At the TM level, hexagonal YIn2Ga6 [P6/mmm] shows a calculated E_gap of 0.00 eV. At the r²SCAN level, monoclinic Fe2Cu4SeS3 [Cm] shows a density of 6.580 g cm⁻³, a mean distance to the closest neighbouring atom of 2.244 Å, a cell length a of 11.17 Å, a cell parameter along the b axis of 5.024 Å, a unit-cell edge length c of 5.603 Å and a lattice parameter β (conventional cell) of 119.7 deg. According to rev-vdW-DF2, rhombohedral SnGe4Se4Te [R3m] has a V/N of 24.8 Å3/atom. At the PET-OMAD-S (machine-learned potential) level, Li4Ag3 [I4/mmm] shows a wavenumber of the lowest-lying optical phonon at the Brillouin zone centre (negative if imaginary) of 60.86 cm⁻¹. At the MACE-MPA-0 (machine-learned potential) level, tetragonal MnRu4Pb3 [I4/mmm] shows a Voigt–Reuss–Hill shear modulus of 56.22 GPa, a VRH-averaged elastic modulus E of 151.2 GPa, an ω_max(Γ) of the simulation cell of 179.8 cm⁻¹, a Poisson's ratio (Hill) of 0.345, an aggregate compressional wave velocity V_P of 4.269 km s⁻¹ and an aggregate shear-wave velocity V_S of 2.079 km s⁻¹. According to GGA-PBEsol, monoclinic FeCo3Pt3 [Cm] has a density of 15.24 g cm⁻³, a mean distance to the closest neighbouring atom of 2.512 Å, a cell length a of 11.15 Å, a cell parameter along the b axis of 2.660 Å, a unit-cell edge length c of 6.431 Å and a lattice parameter β (conventional cell) of 110.9 deg. At the GGA-PBEsol level, rhombohedral Pd3Pt2Ni3 [R3m] (at 12 GPa) shows a V/N of 12.7 Å3/atom. At the PET-OMat-S (machine-learned potential) level, W2MoCo3 [Pmm2] (+2.4% biaxial strain in the (010) plane, other dimensions held) shows a strain energy of 23.11 meV per atom and an average in-plane stress (σ_xx + σ_yy)/2 (tensile > 0) of 10.94 GPa. According to HSE06+D3(BJ), C8H4N2S2 [P21/c] (at 4 GPa) has a calculated minimum direct band gap of 3.526 eV and a hole conductivity effective mass (directional harmonic mean) of 1.634 m_0. At the GGA-PBEsol level, monoclinic Sn6Se5 [C2/m] shows a heat of formation of -0.32 eV per atom. At the GGA-PBEsol level, orthorhombic Ga6AlPSb6 [Imm2] (-3% biaxial strain in the (001) plane, other dimensions held) shows an effective mass of electrons of 0.27 m_0. According to GGA-PBEsol, tetragonal Ta7Ni [I4/mmm] has a bulk modulus B of 211 GPa. At the HSE level, orthorhombic Pd2Cu7Sn3 [Imm2] (on the lattice of Ni2Cu7Sn3) shows a mean density of states in a window of roughly ±0.4 eV centred on E_F of 0.237 states/eV per atom. At the GGA-PBEsol level, triclinic ZnCu2Al2S6 [P1] shows a heat of formation of -0.66 eV per atom. According to r²SCAN, monoclinic LaYAg3Zn [Cm] (-2% biaxial strain in the (100) plane) has a mean density of states in a window of roughly ±0.2 eV centred on E_F of 0.603 states/eV per atom, a strain energy of 4.280 meV per atom and an average in-plane stress (σ_xx + σ_yy)/2 (tensile > 0) of -1.591 GPa. According to r²SCAN, tetragonal Ru4AgGa5 [P4/mmm] has a V/N of 14.1 Å3/atom.